an extra Ir atom in amorphous SiOCN with 11% H (charge +2, Fermi level at mid-gap, mean over cells' lowest sites) was studied in DD-PBE0 on r2SCAN geometries (remark: not checked against measurements; the glass is a bond-switching model), where its solution energy relative to a free iridium atom equals -0.48 eV.

Within TASK, an O vacancy near the interface of amorphous HfO2 on monolayer WSe2 (2.0 Å into the amorphous HfO2 from interface 1, at a site bonded to 3 Hf) (remark: one site in one model; one charge is only metastable; the same calculation in HSE06 missed its lab check) is found to have a defect level (+1/0) above the valence band edge of monolayer WSe$_{2}$ of 1.75 eV.

The O$_\text{i}$–Ge$_\text{La}$ complex in hexagonal La$_{2}$O$_{3}$ (charge 0, spin 1/2, about C1 symmetry, nucleus: O with 1 Ge at 1.76 Å and 3 La at 2.55 to 3.11 Å, part of the defect, 2.19 Å from the atom with the most spin) was studied in DD-PBE0 on HSE06 geometries (remark: this charge is never the stable one), where its ¹⁷O hyperfine coupling (A$_{xx}$ + A$_{yy}$ + A$_{zz}$)/3 equals -65.9 MHz, its ¹⁷O dipolar hyperfine coupling T (A∥ = a$_{iso}$ + 2T) equals -65.1 MHz, its C$_{Q}$(¹⁷O) equals 6.21 MHz and its site spin magnetisation (Voronoi-cell integration) equals 0.397 electrons.

Off-center C_Ni paired with off-center O_Ni in NiAl (Pm$\bar{3}$m) (CsCl type structure, 108-site supercell, 2.73 Å apart, on lattice sites 2.86 Å apart, sharing no host neighbours, C beside 1 Ni and 4 Al, O beside 4 Al) was studied in r2SCAN meta-GGA (remark: not checked against measurements; the lone C has another site of nearly the same energy; may include binding to the vacancies beside the guests), where its E$_{b}$ (positive if bound) equals 1.370 eV.

The band of the bend of OH bonded to two Zn (one mode per cell) at the reacting site before the step O-H* + HfCl4 → O-HfCl3* + HCl on OH-terminated amorphous InGaZnO$_{4}$ (6.9 OH nm⁻²) (1.2 nm² cell) was studied in DFT (PBEsol) (remark: not checked against measurements; one small patch, and a learned potential made the glass; rough, from few k-points), where its integrated IR absorption intensity per cell, summed over both in-plane polarisations equals 140 km/mol.

the gas-phase dissociative ionization e⁻ + Ni(EtCp)H → NiH + EtCp⁺ + 2 e⁻ was studied in CCSD(T)//ωB97X-D3(BJ) (remark: not checked against measurements; a ground state's spin is unsure), where its thermodynamic energy threshold E$_{thr}$ at 0 K equals 11.16 eV.

CO adsorbed on a free monolayer of MoSe2 (coverage 0.66 per nm², intact) was studied in r2SCAN+rVV10, where its slab deformation energy equals 0.00 eV, its adsorbate preparation energy equals 0.00 eV, its interaction term of the adsorption energy, with adsorbate and surface in their deformed geometries equals -0.11 eV, its change in nonlocal dispersion energy on adsorption equals -0.08 eV, its zero-point energy change upon adsorption (ΔZPE) equals 0.01 eV and its highest-frequency harmonic mode of the adsorbate equals 2185 cm^-1.

[WO$_{2}$(C$_{7}$H$_{4}$O$_{3}$)(OH)(H$_{2}$O)]− in water (distorted octahedral, singlet, ligand bound by 1 carboxyl O and 1 phenolic O; ligand, in any protonation state: salicylate) was studied in B3LYP-D4/C-PCM with no outer waters, where its W–O(carboxyl) distance equals 2.026 Å, its W–O(phenolic) bond length equals 2.049 Å, its minimum W–O(oxo) distance equals 1.741 Å, its longest bond length from W to oxo equals 1.752 Å, its W–OH bond length equals 1.935 Å and its distance between tungsten and the coordinated water oxygen equals 2.451 Å.

An O atom (bonded to 3 In and 1 Ga; to 2 In and 1 Ga without the defect; 3.33 Å from the defect) at an O vacancy holding one H (charge -1; as H on metal; the missing O was bonded to 2 In and 1 Ga; nearest metals Ga at 1.5 Å, In at 1.8 Å, In at 2.3 Å, Ga at 3.0 Å and Ga at 3.3 Å) in amorphous indium gallium oxide with an atomic In:Ga ratio of 1:1 was studied in r2SCAN meta-GGA (remark: such values missed their lab check; a learned potential made the glass; it may ionize in a larger cell; metals trap two of the electrons, and in HSE06 such forms are almost never as stable as charge +1), where its ¹⁷O QCC (C_Q) equals 3.91 MHz and its electric-field-gradient (EFG) asymmetry η equals 0.54.

Within r2SCAN+rVV10, the reaction In-O + NH3 → In-NH2 + H-O of one molecule with one In-O bond in amorphous phase of In$_{2}$O$_{3}$ (lowest found in a search over such bonds) (remark: barely checked against measurements; a learned potential made the glass; probably about 0.2 eV too low, to judge by coupled cluster on molecules; the search is unsure in glasses with a metal) is found to have a reaction barrier measured from the free molecule and the empty glass of 0.70 eV.

SiH$_{2}$Cl$_{2}$ adsorbed on Si-terminated CoSi$_{2}$(111) with 3.4 EtCp groups per nm² adsorbed beforehand (1.49 nm² cell) was studied in rev-vdW-DF2 (remark: this method missed its lab check on clean surfaces; the layer has a lower arrangement that the search missed), where its binding energy to the surface (negative if bound) equals -0.39 eV.

Within r2SCAN ΔSCF, the H$_\text{i}$–Sr$_\text{Hf}$ complex in monoclinic HfO$_{2}$ (charge -1, atom: O with 1 H at 0.97 Å, 2 Hf at 2.10 to 2.20 Å, 1 Sr at 2.35 Å and 1 O at 2.54 Å, 1.0 Å from the defect) (remark: such values missed their lab check) is found to have an O 1s XPS chemical shift vs. the equivalent site in the defect-free crystal of 1.70 eV, an O 1s binding energy minus its site-averaged value in the defect-free lattice of 1.45 eV, an initial-state term of ΔE$_{B}$(O 1s) (defective minus perfect crystal, same site) of 0.90 eV and a final-state term of the O 1s CLS (referenced to the equivalent site in the defect-free bulk) of 0.80 eV.